DFT results

Within r2SCAN+rVV10, a film of InGaSb<sub>2</sub>(001) [P-4m2] [zincblende (100)] on CdSe(100) [F-43m], fit 3 (remark: not checked against measurements) is found to have a valence offset (film less substrate) of 1.19 eV and a conduction offset (film less substrate) of 0.13 eV.
Within r2SCAN+rVV10 with HSE06 band edges, a film of HfZrO<sub>4</sub>(001) [P2<sub>1</sub>] [ferroelectric hafnia (100)] on Zn<sub>3</sub>Mo<sub>2</sub>O<sub>9</sub>(10-2) [P2<sub>1</sub>/m] is found to have a valence offset (film less substrate) of -0.34 eV and a conduction offset (film less substrate) of 0.98 eV.
a film of PbTiO<sub>3</sub>(100) [P4mm] on Cu<sub>2</sub>CdSnTe<sub>4</sub>(001) [I-42m] was studied in r2SCAN+rVV10 with HSE06 band edges, where its valence offset (film less substrate) equals -1.75 eV and its conduction offset (film less substrate) equals 0.60 eV.
I4/mmm Ba2ZnN2(101) on Cmce LaOS(111) was studied in r2SCAN+rVV10 with HSE06 band edges, where its valence offset (film less substrate) equals 0.21 eV and its conduction offset (film less substrate) equals -1.12 eV.
a film of BeSiN<sub>2</sub>(010) [Pna2<sub>1</sub>] on BeSe(110) [F-43m] was studied in r2SCAN+rVV10 with HSE06 band edges, where its valence offset (film less substrate) equals -1.82 eV and its conduction offset (film less substrate) equals 1.35 eV.
a film of SiS<sub>2</sub>(010) [Ibam] on Bi<sub>2</sub>MoO<sub>6</sub>(110) [Pca2<sub>1</sub>] was studied in r2SCAN+rVV10 with HSE06 band edges, where its valence offset (film less substrate) equals 0.06 eV and its conduction offset (film less substrate) equals 0.89 eV.
a film of MgO(100) [Fm-3m] on Bi<sub>2</sub>O<sub>2</sub>Te(103) [I4/mmm] was studied in r2SCAN+rVV10 with HSE06 band edges, where its valence offset (film less substrate) equals -1.99 eV.
Within r2SCAN+rVV10 with HSE06 band edges, a film of InN(11-20) [P6<sub>3</sub>mc] on SrZrO<sub>3</sub>(010) [Pnma] is found to have a valence offset (film less substrate) of 1.67 eV and a conduction offset (film less substrate) of -2.95 eV.